When Nb4C3N in Pm-3m is calculated with PBEsol with the coupling to phonons, the electronic heat capacity coefficient γel is 16.47 mJ/(mol K²).

When GeInSn3Te5 in Cm is calculated with r²SCAN+rVV10, the net spin moment is 0.00 μB per atom.

We ran r2SCAN meta-GGA on Y2MoRu3 in R-3m (remark: the magnetic order is undecided) and found that its net spin moment is 0.13 μB per atom.

When Sc3MnCo4Ru4Al4 in P-43m is calculated with r2SCAN meta-GGA, the site magnetic moment (max.) is 3.17 Bohr magnetons, the magnetisation μ0M is 0.00 T, the magnitude of the spin polarisation of the Fermi-level density of states is 0.00 % and the energetic preference for ferromagnetism over the lowest-lying alternative ordering is -65 meV per magnetic atom.

We ran r²SCAN+rVV10 on Se2Te in C2 and found that its D_calc is 5.48 g/cm³, its formation energy with respect to competing phases is -5 meV atom⁻¹ and its energy of cohesion is 2.65 eV atom⁻¹.

We ran r2SCAN meta-GGA on Ti3Ru3AsP2 in P3 and found that its V/N is 14.1 Å³ per atom.

When AlLaO12Ti3Zn3 in R-3 is calculated with HSE06 hybrid DFT, the net spin moment is 0.00 μB per atom.

We ran r2SCAN meta-GGA on a (001)-oriented surface of MgP2Si3 in I-4m2 and found that its surface energy is 1.17 J/m^2.

We ran r²SCAN+rVV10 on In2Ir4Nb3Sb3 in P-43m and found that its D_calc is 11.35 g/cm³, its formation energy with respect to competing phases is -3 meV atom⁻¹ and its energy of cohesion is 5.90 eV atom⁻¹.

We ran r²SCAN+U with independent particles and r²SCAN+U's gap on Ca2FeO6Os in Pca2_1 and found that its spread in the absorption edge across light polarizations is 0.19 eV, its ε∞ (IPA) is 6.98, its absorption coefficient at 589 nm is 21.51 per μm and its maximum theoretical power conversion efficiency (PCE) of a solar absorber layer 50 nm thick is 19.9 %.

When AuClO in R-3 is calculated with r2SCAN meta-GGA, the bulk modulus B0 is 54 GPa.

We ran r2SCAN meta-GGA on a (100)-oriented surface of Cu4SrZn2 in P2_1/c and found that its surface energy is 0.97 J/m^2.

We ran AMSET (r²SCAN's bands fitted to HSE06's, with spin-orbit coupling) on BrGeSi in P6_3/mmc (temperature: 300, bands: hse06, carriers: electrons, doping: 19) and found that its thermoelectric power from AMSET for 10¹⁹ electrons/cm³ at 300 K is -185 μV/K, its (S²σ)_max (n-type, T = 300 K, AMSET) is 16.3 μW/(cm K²), its AMSET power factor at 300 K and optimal electron doping along the most favourable axis is 24.4 μW/(cm K²), its AMSET peak σS² along the most favourable axis divided by σS² along the least favourable axis at equal n-type doping and 300 K is 256.9 and its maximum figure of merit zT under electron doping at 300 K using an assumed lattice thermal conductivity is 0.41.

When HgO6V2 in Pbcn is calculated with r²SCAN+U, the ΔEf is -1.90 eV atom⁻¹.

We ran r²SCAN, for the best-conducting or the mean polarisation on La3PS2 in Immm and found that its lowest plasmon energy (best-conducting or mean polarization) is 1.78 eV.

We ran r²SCAN+U on Mg2Ni3O6 in C2 (remark: the magnetic order is undecided) and found that its net spin moment is 0.00 μB per atom.